[transition-state theory with Eckart tunneling on ωB97M-V//ωB97X-D3(BJ)] SiH2Cl2 silylation of the tantalum precursor Ta((CH3)3CN)(N(CH3)2)3 in the gas phase, forming Ta((CH3)3CN)(N(CH3)2)2(SiHCl2) and releasing HN(CH3)2 (remark: not checked against measurements): log10 per-collision reaction probability (HPL, 100 °C) = -18.2, log10 per-collision reaction probability (HPL, 200 °C) = -15.6, log10 per-collision reaction probability (HPL, 300 °C) = -13.9, log10 per-collision reaction probability (HPL, 400 °C) = -12.7
[RPBE on r²SCAN geometries] NbSi2 (niobium disilicide) (space group P6_222, hexagonal), vacancy-assisted Li migration, replacing silicon, with a silicon-site vacancy as its partner (remark: not checked against measurements): E_b(solute–vacancy), with E_b > 0 for attraction = 0.05 eV
[one-shot HSE06 on r²SCAN+rVV10 orbitals and geometries] unsupported 6-cation-layer slab model of the rutile (P42/mnm) TiO2 (110) surface, (2×1) slab cell, clean, 2 Al-for-Ti substitution and 1 V_O per 38 Å² surface unit cell, dopants at the slab centre (remark: not checked against measurements; one-shot gaps come out too wide in this compound; the k-mesh can miss a band edge): higher-vacuum-level-side electron affinity = 4.80 eV, electron affinity (EA) on the lower-vacuum-level side = 4.45 eV, calculated bandgap (counting any surface states) = 3.59 eV
[r2SCAN meta-GGA] monoclinic gallium(III) oxide, O-S pair (O_i–S_O), ground-state configuration in each charge state (remark: the pair may not be bound; not checked against measurements): relaxation volume of the defect with charge -2, electron chemical potential at the VBM = 31.7 Å³, V_rel (q = -2, E_F = CBM) = 17.2 Å³, dE_f/dε_∥ ((001) biaxial strain, tension positive, charge state -2, E_F = E_VBM) = -464 meV/%, strain sensitivity of the charged-state formation energy at the VBM, q = -2, uniaxial tensile stress along [100], signed per unit tensile strain = -96 meV/%
[RPBE-D3//r²SCAN+rVV10] pyridine adsorbed on hydroxylated α-Al2O3(0001), with 5.1 terminal OH and 5.1 bridging OH per nm², non-dissociative adsorption, θ = 0.73 nm⁻² (remark: not checked against measurements; a bond of the surface opens): E_ads (negative for stable adsorption) = -1.21 eV
[HSE06//r²SCAN+rVV10] GaN(10-10), with one OH on each top Ga and one H on each top N, after adsorbing 1.0 HCl per nm², 0.99 nm² cell (remark: a rebuilt layer, which a real surface needn't reach): valence band maximum of the slab's upper half relative to vacuum = -7.05 eV, LUMO energy of the top half of the slab with respect to the vacuum level = -3.36 eV
[r²SCAN with HSE06 band edges] luzonite Ga3AlAs4 (space group P-43m), Ag on Al's site, an ordered alloy, with the pure elements as reservoirs (remark: not checked against measurements): formation energy for E_F in the middle of the band gap = 2.66 eV, ground-state defect charge for E_F − E_V = E_g/2 = -1 e
[optB86b-vdW] bilayer of boron phosphide on MoSSe (Se-Mo-S from the bottom) sliding from AbA Bc to AbA Ca stacking, sites labeled bottom to top, uppercase for anions and lowercase for cations, strained to the same lattice parameter (remark: not checked against measurements; only one of the two stackings is stable, so it can't switch): change in the electrostatic potential discontinuity, top-side minus bottom-side vacuum = -4.9 mV, 2D ferroelectric polarization (half the magnitude of the out-of-plane dipole change per area on switching) = 0.022 pC/m